First-principles data

- V4Co4Si3Ge [P-43m]: SCAN (remark: doubtful: it includes the strain energy of another functional's geometry) excess enthalpy over a mechanical mixture of F-43m VCoSi and F-43m VCoGe 0.124 meV atom⁻¹